[MACE-MPA-0 (machine-learned potential)] tetragonal BaLaCuSe₄ in I4mm, no. 107: compression modulus = 57 GPa